First-principles data

diamond-cubic Ge, pair made of a S substitutional and a Ga substitutional (S(Ge)–Ga(Ge)), at the measured lattice, charge 0, spin 1/2, about C3v symmetry, nucleus: Ge with 4 Ge at 2.45 to 2.46 Å, 3.94 Å from the atom with the most spin, mean of 6 alike / DFT-HSE06 (remark: the cell is far too small for this state; sensitive to the k-mesh; rough, as it's sensitive to the k-mesh; the isotropic part lacks core polarization) / ⁷³Ge A-tensor principal component with the smallest absolute value: -19.3 MHz / germanium-73 hyperfine tensor eigenvalue with the middle absolute value: -19.8 MHz / ⁷³Ge A-tensor eigenvalue of largest magnitude: -21.1 MHz
zinc-blende Si0.5Ge0.5, Fe-on-Si substitution (Fe(Si)), an ordered alloy, charge -2, spin 2, about Td symmetry, nucleus: Ge with 4 Si at 2.39 to 2.40 Å, 6.06 Å from the atom with the most spin, mean of 12 alike / DFT-HSE06 (remark: the isotropic part lacks core polarization) / ⁷³Ge A-tensor principal component with the smallest absolute value: -0.39 MHz / germanium-73 hyperfine tensor eigenvalue with the middle absolute value: -0.41 MHz / ⁷³Ge A-tensor eigenvalue of largest magnitude: -1.13 MHz
rutile GeO2, Pd-on-Ge substitution (Pd(Ge)), charge -1, spin 1/2, about C2h symmetry, nucleus: Ge with 6 O at 1.86 to 1.92 Å, 3.43 Å from the atom with the most spin, mean of 2 alike / DFT-HSE06 (remark: rough, as it's sensitive to the k-mesh; the isotropic part lacks core polarization) / ⁷³Ge A-tensor principal component with the smallest absolute value: -2.07 MHz / germanium-73 hyperfine tensor eigenvalue with the middle absolute value: -2.15 MHz / ⁷³Ge A-tensor eigenvalue of largest magnitude: -2.46 MHz